First-principles data

rhombohedral Bi2Te3 (space group R-3m), electrons
functional: r²SCAN with spin–orbit coupling
remark: The undoped crystal's own electrons and holes change the coefficient by 10 μV/K or more up to 10¹⁹ per cm³ at 300 K, up to 10¹⁹ at 600 K and up to 10²⁰ at 900 K, and the second set's often at heavier doping and lower temperature too. Those values, of which some even have their sign reversed, hang on the gap, and on giving electrons and holes the same relaxation time. r2SCAN usually makes a gap too narrow. HSE06 gives these bands a gap of 0.10 eV
max. power factor/τ (Seebeck magnitude ≥ 100 μV/K, T = 600 K): 10 ×10¹⁰ W/(m K² s)
max. power factor/τ (Seebeck magnitude ≥ 100 μV/K, T = 900 K): 15 ×10¹⁰ W/(m K² s)

Rb2(OH)Br (space group P21/m), electron carriers
functional: HSE06 with spin–orbit coupling
(S²σ/τ)_max at T = 300 K: 2.6 ×10¹⁰ W/(m K² s)
(S²σ/τ)_max at T = 600 K: 7.3 ×10¹⁰ W/(m K² s)
(S²σ/τ)_max at T = 900 K: 13 ×10¹⁰ W/(m K² s)

Na2TeO3 (space group P21/c), electron carriers
functional: HSE06 with spin–orbit coupling
(S²σ/τ)_max at T = 300 K: 8.6 ×10¹⁰ W/(m K² s)
(S²σ/τ)_max at T = 600 K: 21 ×10¹⁰ W/(m K² s)
(S²σ/τ)_max at T = 900 K: 32 ×10¹⁰ W/(m K² s)

Al6C3N2 (space group R-3m), electron carriers
functional: r²SCAN with spin–orbit coupling
remark: The undoped crystal's own electrons and holes change the coefficient by 10 μV/K or more up to 10²⁰ per cm³ at 300 K, up to 10²⁰ at 600 K and up to 10²⁰ at 900 K, and the second set's often at heavier doping and lower temperature too. Those values hang on the gap, and on giving electrons and holes the same relaxation time. r2SCAN can close a real gap. HSE06 gives these bands a gap of 0.40 eV
(S²σ/τ)_max at T = 300 K: 10 ×10¹⁰ W/(m K² s)
(S²σ/τ)_max at T = 600 K: 18 ×10¹⁰ W/(m K² s)
(S²σ/τ)_max at T = 900 K: 25 ×10¹⁰ W/(m K² s)